Within r²SCAN+U, CaNi(SO4)2 in C2/m is found to have a density of 3.32 g/cm³ and a decomposition energy (negative if stable) of 15 meV/atom.